compound  space group  functional  remark  result
CoNiCu  P4/nmm  rMGGAC  doubtful: the run may have ended in a false, metastable or unconverged electronic or spin state  density of states within about 0.2 eV of the Fermi energy 0.678 states/eV per atom; spin polarisation of the electronic states near the Fermi level -54.79 %; largest atomic spin magnetic moment 2.025 μB
Sr$_{3}$Ni  P6$_{3}$22  optB88-vdW  doubtful: the average over energy may be far from the value at the Fermi level itself, and can even change the other way  density of states within about 0.2 eV of the Fermi energy 0.529 states/eV per atom